| Crystal | Symmetry | Case | Method | Remark | Result |
|---|---|---|---|---|---|
| alpha-alumina | - | H_i-Ga_Al, total magnetic moment 0 μB for q = +1 and 1 μB for q = 0, metastable configuration at q = +1 | DD-r2SCAN | one charge is never the lowest (negative U); one vibration describes it poorly; from an extrapolated curve; such values missed their lab check | mean number of phonons emitted (Huang–Rhys factor) on relaxing in charge state 0 from the charge +1 geometry 58 |
| α-quartz SiO2 | P3221 | F on O's site next to interstitial H, net spin 1 μB at charge +1 and 0 μB at charge 0 | r2SCAN meta-GGA | one charge is never the lowest (negative U); one vibration describes it poorly; from an extrapolated curve; such values missed their lab check | mean number of phonons emitted (Huang–Rhys factor) on relaxing in charge state +1 from the charge 0 geometry 41 |